DFT results

Pt2ZnAl (space group P4/mmm) | r2SCAN meta-GGA | volumetric mass density: 14.05 g/cc | energy above the convex hull of competing phases: 11 meV atom⁻¹ | E_coh per atom: 4.97 eV per atom | electronic density of states at the Fermi level N(EF): 0.22 per eV per atom
CoZnNa2O4 (space group Pc, #7) | r2SCAN meta-GGA | volumetric mass density: 3.63 g/cc | E_coh per atom: 3.95 eV per atom
ordered K0.2Na0.8Cl (space group I4/mmm, #139) | r²SCAN+rVV10 | magnetic moment: 0.00 Bohr magnetons per atom
MnLi2F4 (space group Pmn21, #31) | DFT (PBE) | volumetric mass density: 2.43 g/cc | energy above the convex hull of competing phases: 62 meV atom⁻¹ | E_coh per atom: 4.30 eV per atom